Simulation summary

Within HSE06 on r2SCAN geometries, an additional tin atom in the amorphous ZrO$_{2}$ matrix (ground-state site in each structural model, averaged over models) (remark: not checked against measurements; a learned potential made the glass) is found to have a (+2/0) charge transition level above the VBM of 4.10 eV. Within HSE, a substitutional aluminum impurity at the germanium site in alpha-quartz GeO$_{2}$ (space group P3$_{1}$21, no. 152) (total magnetic moment 2 μB for q = +1 and 1 μB for q = 0, metastable configuration at q = +1) is found to have a (+1/0) charge transition level above the VBM of 0.46 eV and a (+1/0) charge transition level below the CBM of 5.12 eV. A substitutional cadmium impurity at the cerium site in ceria (CeO$_{2}$) (space group Fm$\bar{3}$m, no. 225) was studied in r2SCAN with HSE06 band edges (remark: r2SCAN misplaces the host's 4f levels; the host's gap may be too narrow; the carriers probably lie mostly on the host's atoms), where its (+1/0) charge transition level above the VBM equals 1.12 eV, its (+1/0) charge transition level below the CBM equals 2.51 eV, its (0/−2) charge transition level above the VBM equals 1.12 eV and its (0/−2) charge transition level below the CBM equals 2.51 eV. Within DD-RSH-CAM, a substitutional bismuth impurity at the aluminum site in MgAl$_{2}$O$_{4}$ spinel (space group Fd$\bar{3}$m, no. 227) (remark: spin-orbit coupling matters here, and is left out; the host's gap may be too wide) is found to have a (0/−2) charge transition level above the VBM of 7.59 eV, a (0/−2) charge transition level below the CBM of 1.65 eV, a (−2/−3) charge transition level above the VBM of 8.05 eV, a (−2/−3) charge transition level below the CBM of 1.18 eV, a (−3/−4) charge transition level above the VBM of 8.90 eV and a (−3/−4) charge transition level below the CBM of 0.34 eV. Within r²SCAN, a vacancy of Cd next to interstitial H in zinc-blende CdTe (space group F-43m) (in its lowest form at each charge) (remark: one charge would lose its carrier to a band; not checked against measurements) is found to have a (+1/−1) charge transition level above the VBM of -0.02 eV, a pressure coefficient of the (+1/-1) charge transition level with respect to the valence band edge of -85 meV/GPa and a ∂(E$_{CBM}$ − ε(+1/-1))/∂P of 164 meV/GPa. An interstitial tantalum atom in ordered Mg$_{0.75}$Cd$_{0.25}$Te (space group P$\bar{4}$3m, no. 215) (chemically ordered alloy) was studied in HSE (remark: a lower state may be missing; spin-orbit coupling matters here, and is left out; less sure for a partly filled d or f shell; a charge may not be stable; the host's gap may be too narrow; this method missed its lab check), where its (+3/+2) charge transition level above the VBM equals 0.18 eV, its (+3/+2) charge transition level below the CBM equals 2.57 eV, its (+1/0) charge transition level above the VBM equals 2.53 eV, its (+1/0) charge transition level below the CBM equals 0.22 eV, its (0/−1) charge transition level above the VBM equals 2.54 eV and its (0/−1) charge transition level below the CBM equals 0.21 eV. Within r²SCAN, a complex of a substitutional carbon impurity at the oxygen site and a substitutional tin impurity at the hafnium site in monoclinic HfO$_{2}$ (space group P2$_{1}$/c, no. 14) (3-fold Hf-coordinated O site, mean distance 2.08 Å, total magnetic moment 1 μB for q = +1 and 2 μB for q = 0) (remark: one charge is never the lowest (negative U); the spin is unsure; this method missed its lab check) is found to have a (+1/0) charge transition level above the VBM of 2.20 eV and a (+1/0) charge transition level below the CBM of 2.38 eV. A substitutional rhenium impurity at the indium site in ordered In$_{0.25}$Al$_{0.75}$As (space group P$\bar{4}$3m, no. 215) (chemically ordered alloy) was studied in HSE (remark: spin-orbit coupling matters here, and is left out; less sure for a partly filled d or f shell; a charge may not be stable), where its (+2/+1) charge transition level above the VBM equals 0.17 eV and its (+2/+1) charge transition level below the CBM equals 1.98 eV. Within HSE, a substitutional tantalum impurity at the zinc site in ordered inverse spinel Zn$_{2}$SnO$_{4}$ (space group P4$_{1}$22, no. 91) (at the 4a Wyckoff position with 6 O nearest neighbours, average distance 2.13 Å) (remark: a lower state may be missing; spin-orbit coupling matters here, and is left out; less sure for a partly filled d or f shell; the host's gap may be too narrow) is found to have a (+3/+2) charge transition level above the VBM of 3.10 eV and a (+3/+2) charge transition level below the CBM of 0.21 eV. A substitutional rhodium impurity at the gallium site in CuAu-I ordered In$_{0.5}$Ga$_{0.5}$As (μ$_{tot}$(q = +1) = 1 μB, μ$_{tot}$(q = 0) = 2 μB) was studied in DD-r2SCAN (remark: the spin is unsure), where its (+1/0) charge transition level above the VBM equals 0.28 eV and its (+1/0) charge transition level below the CBM equals 0.38 eV. A substitutional cobalt impurity at the titanium site in antiferrodistortive SrTiO$_{3}$ (μ$_{tot}$(q = -1) = 4 μB, μ$_{tot}$(q = -2) = 3 μB) was studied in DD-r2SCAN (remark: depends on the cell's size; may include a distortion of the host itself), where its (−1/−2) charge transition level above the VBM equals 1.99 eV and its (−1/−2) charge transition level below the CBM equals 1.76 eV. Within r2SCAN with HSE06 band edges, an interstitial zinc atom in cubic diamond (C) (remark: a lower state may be missing; an unsure finite-size correction; the host's gap may be too narrow) is found to have a (+2/0) charge transition level above the VBM of 1.35 eV and a (+2/0) charge transition level below the CBM of 3.95 eV. Within r²SCAN, a complex of a substitutional chlorine impurity at the carbon site and an interstitial fluorine atom in 4H-SiC (space group P6$_{3}$mc, no. 186) (hexagonal C site, spin moment 0 μB in charge state 0 and 1 μB in charge state -1, metastable in charge state 0) (remark: this method missed its lab check) is found to have a (0/−1) charge transition level above the VBM of 2.45 eV and a (0/−1) charge transition level below the CBM of 0.16 eV. Within DD-RSH-CAM, a substitutional antimony impurity at the silicon site in ZrSiO$_{4}$ (space group I4$_{1}$/amd, no. 141) (remark: this method missed its lab check) is found to have a (+1/−1) charge transition level above the VBM of 5.01 eV and a (+1/−1) charge transition level below the CBM of 2.99 eV. A complex of a substitutional yttrium impurity at the zirconium site and a missing oxygen atom in ordered Hf$_{0.5}$Zr$_{0.5}$O$_{2}$ (space group Pc, no. 7) (on the O sublattice with 1 Hf and 2 Zr neighbours, average bond length 2.11 Å, total magnetization 0 μB for q = -1 and 1 μB for q = -2, in a metastable structure at q = -1) was studied in HISS (remark: one charge is never the lowest (negative U); the pair isn't bound at some charges; this method missed its lab check), where its (−1/−2) charge transition level above the VBM equals 6.06 eV and its (−1/−2) charge transition level below the CBM equals 0.44 eV. Within DD-RSH-CAM, Pd on Al's site in Al4Sb3As (space group P-43m) (an ordered alloy) (remark: spin-orbit coupling matters here, and is left out; less sure for a partly filled d or f shell) is found to have a (+1/0) charge transition level above the VBM of 0.24 eV, a (+1/0) charge transition level below the CBM of 1.23 eV, a (0/−1) charge transition level above the VBM of 0.63 eV and a (0/−1) charge transition level below the CBM of 0.84 eV.